Simulation summary

We ran PBE0-D3(BJ)//ωB97X-D3(BJ) on the gas-phase dissociative ionization e⁻ + TaO2F → TaO2⁺ + F + 2 e⁻ (remark: not checked against measurements) and found that its thermochemical reaction threshold ΔE(0 K) is 14.54 eV.

When gaseous MoO2Cl2(py) (name: dichlorodioxo(pyridine)molybdenum) is calculated with binary-encounter-Bethe (BEB) theory on Hartree-Fock orbitals with an ωB97M-V threshold (remark: not checked against measurements; Hartree-Fock's electronic state may differ from DFT's), the total electron impact ionisation cross-section at 100 eV is 22.6 Å², the total electron impact ionisation cross-section at 200 eV is 18.5 Å², the total electron impact ionisation cross-section at 500 eV is 11.1 Å² and the total electron impact ionisation cross-section at 1000 eV is 6.82 Å².